Computed values

Calculations on a neutral P atom on As's site in clean InAs(001) with the β2(2×4) reconstruction (2.96 nm² surface cell) with RPBE//r2SCAN+rVV10 (remark: r2SCAN+rVV10 missed its lab check) yield a segregation energy from the seventh atomic layer to the top atomic layer, negative if favourable of 0.22 eV, a segregation energy from the seventh atomic layer to the third atomic layer (a fourfold site) (negative if favourable) of -0.06 eV, a segregation energy from the seventh atomic layer to the third atomic layer (a threefold site next to one anion) (negative if favourable) of 0.19 eV and a segregation energy L7 → L5 (negative = favourable) of -0.06 eV.